Simulation summary

compound; symmetry; theory; remark; result; measured
NbAgCs2S4; #70; r2SCAN+rVV10; -; calculated Eg^dir 2.59 eV; -
AgSeF5; #9; r²SCAN; -; calculated Eg^dir 4.03 eV; -
VCdO3Cl; #62; r²SCAN; -; calculated Eg^dir 3.00 eV; -
SmTlTe2; #166; r2SCAN+rVV10; 4f levels left out; "calculated Eg^dir 1.50 eV; calculated band gap in the presence of spin-orbit coupling 0.58 eV; calculated smallest same-k valence-to-conduction gap with SOC 1.32 eV"; -
ZnHfO3; R-3c; r²SCAN; -; "calculated Eg^dir 4.13 eV; calculated band gap in the presence of spin-orbit coupling 4.11 eV"; -
PtNa2O2; #71; r²SCAN; -; "calculated Eg^dir 2.29 eV; calculated band gap in the presence of spin-orbit coupling 1.99 eV"; -
NiCaP2O7; #2; r2SCAN+U; -; calculated Eg^dir 4.37 eV; -
lanthanum diselenide; #14; r2SCAN+rVV10; -; calculated Eg^dir 0.92 eV; -
MgSr3Sb2O9; #164; r²SCAN; -; "calculated Eg^dir 2.25 eV; calculated band gap in the presence of spin-orbit coupling 2.04 eV"; -
In2TeSe4; I4/m; r2SCAN+rVV10; -; "calculated Eg^dir 1.85 eV; calculated band gap in the presence of spin-orbit coupling 1.63 eV"; -
Ti2La2SiO9; #12; r²SCAN; -; calculated Eg^dir 3.11 eV; -
nickel hexafluorosilicate; #148; r2SCAN+U; -; calculated Eg^dir 5.24 eV; -
EuGa2Se4; Cccm; r2SCAN+rVV10; -; calculated Eg^dir 0.09 eV; -
Mg3LaP3; #194; r²SCAN; -; calculated Eg^dir 1.60 eV; -
ordered Ba1.5Sr0.5MgSi2O7; #8; r²SCAN; -; calculated Eg^dir 5.34 eV; -
FeMg2Na2H8; #55; r²SCAN; -; calculated Eg^dir 2.45 eV; -
Tl2SiSe3; P-1; r2SCAN+rVV10; -; "calculated Eg^dir 1.88 eV; calculated band gap in the presence of spin-orbit coupling 1.65 eV"; Tl2SiSe3 (phase not stated): band gap = 2.1 eV
Sc2Pt2O7; #227; r²SCAN; -; "calculated Eg^dir 2.64 eV; calculated band gap in the presence of spin-orbit coupling 2.12 eV"; -
Ba3Cu2O5; Immm; r²SCAN; -; calculated Eg^dir 1.07 eV; -
CoNa4O4; #2; r2SCAN+U; -; calculated Eg^dir 1.95 eV; -
δ-yttrium disilicate; #62; r²SCAN; -; calculated Eg^dir 5.95 eV; -
RuAlSr2O6; #225; r²SCAN; -; calculated Eg^dir 0.93 eV; -
scandium iodide; #148; r2SCAN+rVV10; -; "calculated Eg^dir 2.55 eV; calculated band gap in the presence of spin-orbit coupling 1.97 eV"; -
In3AsS3; #8; r2SCAN+rVV10; -; calculated Eg^dir 0.81 eV; -